crystal	space group	functional	result
Sr2Pb2ErCu3O8	#123	r2SCAN+U	Cu 3d PDOS per atom integrated over occupied states 9.3; centroid of the occupied Cu 3d PDOS (E_VBM = 0) -3.56 eV; O 2p PDOS per atom integrated over occupied states 5.1; centroid of the occupied O 2p PDOS (E_VBM = 0) -2.92 eV
EuTiO3Cl	C2/m	r2SCAN meta-GGA	O 2p PDOS per atom integrated over occupied states 4.8; centroid of the occupied O 2p PDOS (E_VBM = 0) -2.22 eV; Cl 3p PDOS per atom integrated over occupied states 5.4; centroid of the occupied Cl 3p PDOS (E_VBM = 0) -2.07 eV
La3O3Se	#148	r2SCAN meta-GGA	La 5d PDOS per atom integrated over occupied states 1.3; centroid of the occupied La 5d PDOS (E_VBM = 0) -4.70 eV; La 4f PDOS per atom integrated over occupied states 0.2; centroid of the occupied La 4f PDOS (E_VBM = 0) -4.26 eV; O 2p PDOS per atom integrated over occupied states 4.7; centroid of the occupied O 2p PDOS (E_VBM = 0) -5.01 eV
In7GeIrO8	#216	r2SCAN meta-GGA	Ge 4p PDOS per atom integrated over occupied states 1.0; centroid of the occupied Ge 4p PDOS (E_VBM = 0) -5.19 eV; Ir 5d PDOS per atom integrated over occupied states 8.2; centroid of the occupied Ir 5d PDOS (E_VBM = 0) -1.22 eV; O 2p PDOS per atom integrated over occupied states 4.9; centroid of the occupied O 2p PDOS (E_VBM = 0) -3.80 eV
C3H3O3N2Br	#11	r2SCAN+rVV10	C 2p PDOS per atom integrated over occupied states 2.5; centroid of the occupied C 2p PDOS (E_VBM = 0) -5.68 eV; H 1s PDOS per atom integrated over occupied states 0.7; centroid of the occupied H 1s PDOS (E_VBM = 0) -5.22 eV; O 2p PDOS per atom integrated over occupied states 4.2; centroid of the occupied O 2p PDOS (E_VBM = 0) -4.74 eV
K2Mn(SeO4)2·2H2O	P-1	r2SCAN+U	K 3p PDOS per atom integrated over occupied states 6.0; centroid of the occupied K 3p PDOS (E_VBM = 0) -11.89 eV; Mn 3d PDOS per atom integrated over occupied states 5.2; centroid of the occupied Mn 3d PDOS (E_VBM = 0) -1.90 eV; H 1s PDOS per atom integrated over occupied states 0.4; centroid of the occupied H 1s PDOS (E_VBM = 0) -7.96 eV
CsK2CdCl5	#71	r2SCAN+rVV10	Cs 5p PDOS per atom integrated over occupied states 6.0; centroid of the occupied Cs 5p PDOS (E_VBM = 0) -6.19 eV; K 3p PDOS per atom integrated over occupied states 6.0; centroid of the occupied K 3p PDOS (E_VBM = 0) -11.42 eV; Cd 4d PDOS per atom integrated over occupied states 10; centroid of the occupied Cd 4d PDOS (E_VBM = 0) -6.47 eV
Fe2CoNi3	Cmmm	r2SCAN meta-GGA	Fe 3d PDOS per atom integrated over occupied states 6.6; Fe 3d-band center vs. EF (occupied states) -3.36 eV; Co 3d PDOS per atom integrated over occupied states 7.8; Co 3d-band center vs. EF (occupied states) -2.78 eV; Ni 3d PDOS per atom integrated over occupied states 8.8; Ni 3d-band center vs. EF (occupied states) -2.46 eV
C12H14N4O4	#43	r2SCAN+rVV10	N 2p PDOS per atom integrated over occupied states 3.6; centroid of the occupied N 2p PDOS (E_VBM = 0) -4.56 eV
KTlCrO4	#63	r2SCAN meta-GGA	Cr 3d PDOS per atom integrated over occupied states 3.9; centroid of the occupied Cr 3d PDOS (E_VBM = 0) -4.24 eV; O 2p PDOS per atom integrated over occupied states 4.7; centroid of the occupied O 2p PDOS (E_VBM = 0) -2.73 eV
AmCm3V4O16	#21	r2SCAN meta-GGA	per-atom curium 5f orbital population (occupied states) 7.1; ε_5f − E_VBM (Cm, occupied states) -1.76 eV; V 3d PDOS per atom integrated over occupied states 2.9; centroid of the occupied V 3d PDOS (E_VBM = 0) -4.95 eV; O 2p PDOS per atom integrated over occupied states 4.8; centroid of the occupied O 2p PDOS (E_VBM = 0) -3.96 eV
SrRhSn3	#107	r2SCAN meta-GGA	Rh 4d PDOS per atom integrated over occupied states 8.6; Rh 4d-band center vs. EF (occupied states) -2.45 eV; Sn 5s PDOS per atom integrated over occupied states 1.5; Sn 5s-band center vs. EF (occupied states) -7.21 eV; Sn 5p PDOS per atom integrated over occupied states 2.8; Sn 5p-band center vs. EF (occupied states) -2.79 eV